Q: What does DFT (r2SCAN) give for Ag1 Cu1 Ga1 Mg1 (F-43m)?
A: The L* is 82, the a* coordinate in CIELAB color space is -4, the CIE b* is -5 and the C*ab is 6.

Q: What does DFT (r2SCAN) give for In2 Mg2 Ni3 (R3m)?
A: The L* is 75, the a* coordinate in CIELAB color space is 7, the CIE b* is 10 and the C*ab is 13.

Q: What does DFT (r2SCAN) give for Sr2ZnAl7 (P-4m2)?
A: The L* is 82, the a* coordinate in CIELAB color space is 1, the CIE b* is -3 and the C*ab is 3.

Task: estimate the DFT (r2SCAN) result for Ni5Pt2GaSi2 (P4/mbm).
Answer: L* 81, a* coordinate in CIELAB color space 0.00, CIE b* 4 and C*ab 4

Task: estimate the DFT (r2SCAN) result for Sc2Co3Pd (P63/mmc).
Answer: L* 81, a* coordinate in CIELAB color space 2, CIE b* 3 and C*ab 4

Q: What does DFT (r2SCAN) give for In2 Rh2 Zr1 (P-3m1)?
A: The L* is 74, the a* coordinate in CIELAB color space is 2, the CIE b* is -2 and the C*ab is 3.

Task: estimate the DFT (r2SCAN) result for Nb1 Rh2 Zr3 (P4/mmm).
Answer: L* 80, a* coordinate in CIELAB color space 2, CIE b* 8 and C*ab 9

Task: estimate the DFT (r2SCAN) result for Ag1 Ga3 Mg1 (P2_1/m).
Answer: L* 89, a* coordinate in CIELAB color space 0.00, CIE b* -2 and C*ab 2

Q: What does DFT (r2SCAN) give for Cu1 Ta2 Zn3 (P6_3/mmc)?
A: The L* is 77, the a* coordinate in CIELAB color space is 2, the CIE b* is 4 and the C*ab is 5.

Task: estimate the DFT (r2SCAN) result for Ag5 Ga4 Zn2 (C2/m).
Answer: L* 89, a* coordinate in CIELAB color space 0.00, CIE b* -2 and C*ab 2

Q: What does DFT (r2SCAN) give for As2 Cd1 Eu1 Mg1 (P3m1)?
A: The L* is 64, the a* coordinate in CIELAB color space is -1, the CIE b* is -8 and the C*ab is 8.

Task: estimate the DFT (r2SCAN) result for In2 La3 Mg3 Tl1 (P-62m).
Answer: L* 84, a* coordinate in CIELAB color space -1, CIE b* 4 and C*ab 5